NiCu(11$\bar{2}$0) surface (P$\bar{6}$m2), 4.9 Å slab by GGA-PBEsol (remark: doubtful) => density of states within about 0.2 eV of the Fermi energy 1.402 states/eV per atom
bcc Mo(110) surface, 11.1 Å slab by r2SCAN+D3(BJ)-ATM => density of states within about 0.2 eV of the Fermi energy 0.721 states/eV per atom
rock-salt LaP (Fm-3m), (001) surface, 18.1 Å film by GGA-PBEsol (remark: doubtful) => density of states within about 0.2 eV of the Fermi energy 0.069 states/eV per atom
ordered W$_{0.5}$Mo$_{0.5}$Si$_{2}$(100) surface (C2/m), 4.1 Å slab by r²SCAN => density of states within about 0.2 eV of the Fermi energy 0.729 states/eV per atom
RbFe$_{2}$Bi$_{2}$ (I4/mmm) by GGA-PBEsol => density of states within about 0.2 eV of the Fermi energy 0.472 states/eV per atom, spin polarization near the Fermi level 10.88 %, largest single-site spin moment (m$_{max}$) 2.252 Bohr magnetons
VSi2 (Fddd) by GGA-PBEsol => density of states within about 0.2 eV of the Fermi energy 0.481 states/eV per atom
Tc(001) surface (Fm$\bar{3}$m), 15.5 Å slab by GGA-PBE => density of states within about 0.2 eV of the Fermi energy 1.163 states/eV per atom
FeNiB$_{2}$(010) surface (P2$_{1}$/m), 6.0 Å slab by GGA-PBE (remark: doubtful) => density of states within about 0.2 eV of the Fermi energy 0.505 states/eV per atom
ordered Ca$_{0.25}$Sr$_{0.75}$, thin film exposing the (111) face, with a thickness of about 14 Å by r²SCAN (remark: doubtful) => density of states within about 0.2 eV of the Fermi energy 1.260 states/eV per atom
rutile-type CrO$_{2}$(100) surface, 6.7 Å slab by vdW-DF-cx => density of states within about 0.2 eV of the Fermi energy 0.423 states/eV per atom, spin polarization near the Fermi level 99.90 %, largest single-site spin moment (m$_{max}$) 2.314 Bohr magnetons
RhPtAl$_{2}$(110) surface (P4/mmm), 4.4 Å slab by r²SCAN => density of states within about 0.2 eV of the Fermi energy 0.503 states/eV per atom
rock-salt MnO (Fm-3m) by LDA (remark: not the ground state) => density of states within about 0.2 eV of the Fermi energy 0.510 states/eV per atom, mean Fermi speed 4.679 10⁵ m/s, spin polarization near the Fermi level 30.04 %, largest single-site spin moment (m$_{max}$) 4.322 Bohr magnetons; vs measured: ordered moment 4.58 μB (for Mn)
MgBC (P-6m2), (11-20) surface, 10.0 Å film by PBEsol+D3(BJ) => density of states within about 0.2 eV of the Fermi energy 0.200 states/eV per atom
LaNi$_{2}$Si$_{2}$(100) surface (I4/mmm), 6.1 Å slab by GGA-PBE (remark: doubtful) => density of states within about 0.2 eV of the Fermi energy 0.625 states/eV per atom
TiSi, thin film exposing the (010) face, with a thickness of about 13 Å by PW91 => density of states within about 0.2 eV of the Fermi energy 0.668 states/eV per atom
YNiC$_{2}$ (Amm2) by r²SCAN => density of states within about 0.2 eV of the Fermi energy 0.282 states/eV per atom, mean Fermi speed 3.925 10⁵ m/s